Computed values

compound	symmetry	case	method	remark	result
MgO	Fm-3m	Hf on Mg's site, charge +1, 1 unpaired electron, no free-carrier scattering, 1e20 defects/cm³	HSE06 (partly with r2SCAN force constants) + T-matrix and Boltzmann transport	the same calculation in r2SCAN missed its lab check on dopants that give free carriers; leaves out scattering by the defect's spin or reorientation	average mass-only phonon-defect scattering rate at 2 THz 8.8 ns⁻¹; average mass-only phonon-defect scattering rate at 3 THz 340 ns⁻¹; average mass-only phonon-defect scattering rate at 4 THz 230 ns⁻¹; average mass-only phonon-defect scattering rate at 6 THz 48 ns⁻¹; average mass-only phonon-defect scattering rate at 8 THz 27 ns⁻¹; average mass-only phonon-defect scattering rate at 12 THz 22 ns⁻¹
IrH(CO)4* dissociation to Ir(CO)4* + H* on NH/Ir(111) with 5.8 NH species/nm²	-	surface cell area 1.03 nm²	harmonic transition-state theory on RPBE//rev-vdW-DF2	the layer rearranges into a higher form than its reference, and a lower one may exist; may be too fast, as any rise to the separated fragments isn't counted	log₁₀ of the reaction probability per gas-surface collision at 300 °C, without blocking by the layer -0.8
sinoite (Si2N2O)	-	W diffusing interstitially, path: the lowest for long-range travel along one line, charge +2	DFT-r2SCAN	a change of spin could lower the barrier; the supercell may bias an open shell's anisotropy; not checked against measurements	slope of migration energy vs. tensile biaxial strain in the (001) plane -111 meV/%; slope of the hopping barrier versus tensile strain for uniaxial loading along [100] -17 meV/%
GaN	-	Cr dopant on a Ga site (CrGa), charge -1, spin 2, about C3v symmetry, nucleus: Ga with 4 N at 1.92 to 1.97 Å, 3.17 Å from the atom with the most spin, mean of 3 alike	PBEsol on HSE06 geometries	the isotropic part lacks core polarization	gallium-69 contact hyperfine constant 29.4 MHz; anisotropic part (A∥ − a_iso)/2 of the ⁶⁹Ga hyperfine interaction 0.86 MHz